Calculated properties

When Ti5NbCo4 [P4/mmm, no. 123] is calculated with PET-OMat-S (machine-learned potential), the B0 is 149 GPa. When BaTeS2 [P4mm, no. 99] is calculated with r2SCAN meta-GGA, the cell parameter a is 5.190 angstrom, the c is 4.234 angstrom, the ρ is 4.790 g/cm^3, the average nearest-neighbour interatomic distance is 2.821 angstrom and the mean separation ⟨d⟩ between sulfur and its 2 closest neighbors is 2.656 angstrom. We ran DFT (PBEsol) on a (100) film of InBiS2 (about 12 Å thick (on the ordered crystal's own axes), with Te for the outermost S) (remark: doubtful) and found that its WF is 4.3 eV. We ran HSE06 hybrid DFT on a film with its surfaces parallel to the (001) planes of Ti2MoGe2Si4 (slab thickness of about 13 Å, indexed in the ordered cell, Si atoms nearest the surface replaced with Sn) (remark: doubtful) and found that its WF is 3.6 eV. When Ru3CuAl8 [Immm] is calculated with AM05, the theoretical bandgap energy is 0.0 eV. When Cd5S2Te3 [Imm2, no. 44] is calculated with r2SCAN meta-GGA, the theoretical widest band gap in the vicinity of the Fermi level is 0.780 eV and the theoretical energy of the lowest unoccupied state relative to the highest occupied state is 0.780 eV. We ran OFR2 on Ta substituting for Nb in Hf2ZrNbN4 [Pmm2] (1 in 4) and found that its D(E) averaged from about 0.4 eV below to about 0.4 eV above EF is 0.329 states/eV per atom. When the (11-20) surface of CaYRh4Sn2 [P-6m2, no. 187] (8.9 Å thick) is calculated with DFT (PBEsol), the surface energy γ is 1.4 J/m². When the (110) surface of Zr5RhZn4 [P4/mmm, no. 123] (4.7 Å thick) is calculated with r2SCAN meta-GGA, the WF is 3.9 eV. We ran DFT (PBEsol) on BaPb2SrO4 [Cmmm, no. 65] and found that its B0 is 92 GPa. We ran MS-B86bl on a neutral C vacancy in Ti4SiC2Sb [P-6m2] (32-atom cell, from the pure elements) (remark: doubtful: it includes the strain energy of another functional's geometry) and found that its formation enthalpy is 2.8 eV. When the (10-10) surface of Cd6SSe5 [P31m, no. 157] (6.4 Å thick) is calculated with Stillinger-Weber (force field), the surface energy γ is 0.8 J/m². We ran DFT-LDA on the (11-20) surface of SrAgCu [P-6m2, no. 187] (6.7 Å thick) and found that its WF is 3.0 eV. We ran LAK on the (100) surface of CsAlTe2 [I4/mcm] (9.0 Å film) (remark: doubtful: it includes the strain energy of another functional's geometry) and found that its surface energy γ is 0.2 J/m². When Ge_In in InGa5S6 [P3m1, no. 156] (substitution level 1/4) is calculated with r2SCAN+D3(BJ), the cell parameter a is 3.619 angstrom, the c is 23.55 angstrom, the average distance from the dopant site to its 4 nearest neighbors is 2.457 angstrom and the volume change per atom is -0.385 %. When the (100) surface of InAu7Ge2 [I4/mmm, no. 139] (8.7 Å thick) is calculated with HSE06 hybrid DFT (remark: doubtful: the cells may differ in a second way, such as a distortion that only some of them made, so their differences needn't come from the stated change), the WF is 4.5 eV. When S substituting for I in AuI [Cmme] (1 in 16) is calculated with r2SCAN+rVV10 (remark: doubtful: the moment doesn't fit the electron count, so bands are partly filled on this k-mesh), the cell spin magnetic moment is 0.704 μ_B and the maximum local spin moment is 0.337 μ_B. When the (100) surface of In4AlSb5 [I-4m2, no. 119] (4.6 Å thick) is calculated with DFT (PBEsol), the valence band maximum below the vacuum level is 4.9 eV. When Ti2TaIr [P4/mmm, no. 123] is calculated with PET-OMAD-S (machine-learned potential) (remark: without LO-TO splitting), the top zone-centre optical mode is 277 cm-1. When Rb substituting for K in KHO [P21/c] (1 in 24) is calculated with HSE06 hybrid DFT (remark: doubtful: the cells may differ in a second way, such as a distortion that only some of them made, so their differences needn't come from the stated change), the substitution energy is 0.2 eV. When Cd_Sn (site 5 of 5) in Zr4NbNi5Sn5 [R3m, no. 160] (substitution level 1/15) is calculated with r2SCAN meta-GGA, the D(E) averaged from about 0.4 eV below to about 0.4 eV above EF is 0.244 states/eV per atom. We ran r2SCAN+rVV10+SOC on CaPd4Ga2Al [R-3m, no. 166] (remark: doubtful) and found that its D(E) averaged from about 0.4 eV below to about 0.4 eV above EF is 0.328 states/eV per atom. We ran HISS on the (001) surface of Sr2CuP2O8 [C2/m, no. 12] (12.6 Å thick) (remark: not the ground state) and found that its electron affinity χ is 3.1 eV. We ran r2SCAN meta-GGA on Sc8GaB18 [C2/c] (middle pair) and found that its D(E) averaged from about 0.4 eV below to about 0.4 eV above EF is 0.251 states/eV per atom and its pair interaction energy (negative = attractive) is -0.001 eV.